Task: estimate the r2SCAN meta-GGA result for C-substituted InAlP2 (P-4m2, 12.5% of the Al sublattice, dopant concentration 1.4×10²¹ cm⁻³) (ordered alloy, periodic neutral dopants, undoped r2SCAN lattice parameters, site sym. m, w/o SOC) (remark: not checked against measurements; another form is close in energy, and other methods may prefer it; the valence band edge is ill-defined).
Answer: calculated band center of the minority-spin C p states within the gap relative to E_VBM 1.50 eV, calculated E_min − E_VBM of the minority-spin C p in-gap band 1.40 eV, calculated maximum energy of the minority-spin C p-derived gap states above the VBM 1.56 eV, occupation of the minority-spin C p level in the band gap 0.0 % and fraction of the minority-spin C p in-gap state localized on C 31 %